Simulation summary

Calculations on C5H3N2S2 (space group P21) with r2SCAN+rVV10 yield an average Bader charge of C of 0.16 e, an average Bader charge of H of 0.09 e, an average Bader charge of N of -1.30 e and an average Bader charge of S of 0.78 e.